Calculated properties

Formula & Space group & Functional & Result \\
\hline
Sc2IrCo & Fm-3m & PET-OMat-S (machine-learned potential) & energy relative to the P4/mmm order with 67% unlike pairs -16.37 meV/atom \\
Rb2TeAt6 & I4/m & PET-MAD-S 1.6 (machine-learned potential) & volume 50 Å³/atom \\
Ta2Mo9 & C2/m & PET-OMat-S (machine-learned potential) & shear modulus (Hill average) 102.9 GPa; Young's modulus (Hill average) 270.2 GPa; Poisson's ratio (Hill average) 0.313; longitudinal speed of sound in a polycrystal 5.752 km/s; transverse speed of sound in a polycrystal 3.000 km/s; elastic Debye temperature 395.1 K \\
Co2PtCu8 & C2/m & EAM (force field) & volume 12 Å³/atom \\